Calculated properties

Calculations on a (1 1 0)-oriented surface of Ti₃Te₄ [C2/m] (7.1 Å film) with LDA yield a WF of 4.62 eV.

With BLYP, we obtain for SrHfPd2 [P4/mmm] a density of states within about 0.2 eV of the Fermi energy of 0.614 states/eV per atom and an average band velocity magnitude at EF of 4.352 10⁵ m/s.